First-principles data

We ran r²SCAN + transition-state theory on a-InGaZnO4:H_i (realization no. 6 of the 168-atom cell) (remark: a learned potential made the glass; the activation energy is too high, to judge by measurements) and found that its base-10 logarithm of the defect diffusivity in cm²/s at 100 °C in the +1 charge state is -20.1, its base-10 logarithm of the defect diffusivity in cm²/s at 200 °C in the +1 charge state is -16.2, its base-10 logarithm of the defect diffusivity in cm²/s at 300 °C in the +1 charge state is -13.7 and its base-10 logarithm of the defect diffusivity in cm²/s at 400 °C in the +1 charge state is -11.9. When oxygen vacancy in amorphous Ga2O3 (realization no. 7 of the 180-atom cell) is calculated with HISS + transition-state theory with r²SCAN prefactors (remark: a learned potential made the glass; not checked against measurements; corrected for the glass's own relaxation), the base-10 logarithm of the defect diffusivity in cm²/s at 100 °C in the +2 charge state is -27.8, the base-10 logarithm of the defect diffusivity in cm²/s at 200 °C in the +2 charge state is -22.1, the base-10 logarithm of the defect diffusivity in cm²/s at 300 °C in the +2 charge state is -18.3 and the base-10 logarithm of the defect diffusivity in cm²/s at 400 °C in the +2 charge state is -15.6. When interstitial hydrogen in amorphous indium gallium zinc oxide (In:Ga:Zn = 1:3:6) (realization no. 7 of the 154-atom cell) is calculated with HISS + transition-state theory with r²SCAN prefactors (remark: a learned potential made the glass; the activation energy is too high, to judge by measurements), the base-10 logarithm of the defect diffusivity in cm²/s at 100 °C in the +1 charge state is -17.8, the base-10 logarithm of the defect diffusivity in cm²/s at 200 °C in the +1 charge state is -14.4, the base-10 logarithm of the defect diffusivity in cm²/s at 300 °C in the +1 charge state is -12.1 and the base-10 logarithm of the defect diffusivity in cm²/s at 400 °C in the +1 charge state is -10.5. We ran DD-PBE0 + transition-state theory with r²SCAN prefactors on an O vacancy in amorphous In-Ga oxide (In:Ga = 1:5) (180-atom sample no. 7) (remark: a learned potential made the glass; not checked against measurements) and found that its base-10 logarithm of the defect diffusivity in cm²/s at 100 °C in the +2 charge state is -18.9, its base-10 logarithm of the defect diffusivity in cm²/s at 200 °C in the +2 charge state is -15.5, its base-10 logarithm of the defect diffusivity in cm²/s at 300 °C in the +2 charge state is -13.3 and its base-10 logarithm of the defect diffusivity in cm²/s at 400 °C in the +2 charge state is -11.8. We ran HSE06 + transition-state theory with r²SCAN prefactors on O vacancy in amorphous Ga–Zn–O with a cation ratio Ga:Zn of 5:1 (realization no. 7 of the 174-atom cell) (remark: a learned potential made the glass; not checked against measurements) and found that its base-10 logarithm of the defect diffusivity in cm²/s at 100 °C in the +2 charge state is -19.4, its base-10 logarithm of the defect diffusivity in cm²/s at 200 °C in the +2 charge state is -15.7, its base-10 logarithm of the defect diffusivity in cm²/s at 300 °C in the +2 charge state is -13.4 and its base-10 logarithm of the defect diffusivity in cm²/s at 400 °C in the +2 charge state is -11.7. When O vacancy in amorphous In–Ga–O with a cation ratio In:Ga of 1:2 (realization no. 7 of the 180-atom cell) is calculated with DD-PBE0 + transition-state theory with r²SCAN prefactors (remark: a learned potential made the glass; not checked against measurements), the log10 D (cm²/s) at 100 °C, EF at the CBM, with trapping in charge state 0 is -33.3, the log10 D (cm²/s) at 200 °C, EF at the CBM, with trapping in charge state 0 is -26.2, the log10 D (cm²/s) at 300 °C, EF at the CBM, with trapping in charge state 0 is -21.6 and the log10 D (cm²/s) at 400 °C, EF at the CBM, with trapping in charge state 0 is -18.3. We ran HISS + transition-state theory with r²SCAN prefactors on V_O in a-In-Ga-Zn-O (In:Ga:Zn = 1:1:2) (realization no. 8 of the 162-atom cell) (remark: a learned potential made the glass; not checked against measurements; corrected for the glass's own relaxation) and found that its log10 D (cm²/s) at 100 °C, EF at the CBM, with trapping in charge state 0 is -25.2, its log10 D (cm²/s) at 200 °C, EF at the CBM, with trapping in charge state 0 is -19.8, its log10 D (cm²/s) at 300 °C, EF at the CBM, with trapping in charge state 0 is -16.2 and its log10 D (cm²/s) at 400 °C, EF at the CBM, with trapping in charge state 0 is -13.7.